Computed values

[r²SCAN with half a core hole] InGaZnO4 in the amorphous phase, O atom (neighbours Ga at 1.85 Å (which has 4 O), Ga at 1.92 Å (5 O), Zn at 1.93 Å (4 O)), defect-free quenched configuration #4, spectral broadening 1 eV, measured ZnO peak used as the energy calibration standard (remark: such values missed their lab check; a learned potential made the glass): O K-edge absorption onset at a cross section of 0.25 Mb = 532.60 eV, O K-edge absorption centroid position in the 528–548 eV window = 539.18 eV, O K-edge XANES peak energy (peak 1 of 3) = 535.5 eV, hν at the 2nd of 3 O K-edge absorption maxima = 537.0 eV, position of the 3rd of 3 oxygen K-edge X-ray absorption peaks = 541.2 eV